DFT results

Q: What does r2SCAN meta-GGA give for AgBiF4 in I41/amd?
A: The volume is 15 Å³/atom.

Q: What does r²SCANh give for aluminum monotelluride in R-3m (+1.5% biaxial strain in the (0001) plane, other dimensions held)?
A: The calculated direct band gap is 2.125 eV.

Q: What does HSE06 hybrid DFT give for MgCdTe2 in P-4m2 (at 0.5 GPa)?
A: The volume is 34 Å³/atom.

Task: estimate the DFT (PBEsol) result for IrLa2Ba in R3m.
Answer: density of states N(E) averaged over approximately E_F ± 0.2 eV 0.979 states/eV per atom and avg. Fermi velocity v_F 2.873 10⁵ m/s

Q: What does MS1 give for CuMgP in P6_3mc?
A: The volume is 15 Å³/atom.

Q: What does PET-OMat-S (machine-learned potential) give for MoSrF6 in P312?
A: The min. optical phonon freq. at Γ (imag. as negative) is 57.84 1/cm.

Task: estimate the PET-MAD-S 1.6 (machine-learned potential) result for AuSr2 in Pnnm (remark: without LO-TO splitting).
Answer: highest-frequency Γ mode without LO–TO splitting 126 1/cm

Task: estimate the PBEsol+SOC result for copper sulfate in I-4 (on the lattice of AgSO4).
Answer: calculated E_gap 0.4 eV

Q: What does DD-RSH-CAM give for CoSrO6I in P312?
A: The calculated direct band gap is 7.175 eV.

Q: What does HSE06 hybrid DFT give for Al2In in C2/m (remark: doubtful: it relaxed to a cell whose proportions differ from the given one's by over 8%)?
A: The volume is 20 Å³/atom.

Task: estimate the HSE06 hybrid DFT result for CuLiAuPSe4 in I-4.
Answer: hole effective mass m_h* harmonically averaged over directions 0.843 m_e

Task: estimate the r2SCAN meta-GGA result for Mg2CaCs2S4 in C2/m.
Answer: volume 28 Å³/atom